Calculated properties

## clean Ru(0001) surface versus an a-SiO2 surface with 4.1 OH groups per nm², initial uptake of (ethylcyclopentadienyl)(pyrrolyl)ruthenium with no inhibitor, precursor at 10 Pa
transition-state theory on r2SCAN+rVV10 (no better than guessing on published processes) results
remark: this method missed its lab check on sticking probabilities; first steps on ideal surfaces, not a film's selectivity; one patch of a glass that a learned potential made; the slab has a lower form; this approach missed its lab check on selectivity; uptake on Ru(0001) may be too high; uptake on SiO2 is rough
log10 of the Ru(0001)/SiO2 uptake rate ratio at 250 °C: 5.8
log10 of the Ru(0001)/SiO2 uptake rate ratio at 350 °C: 4.9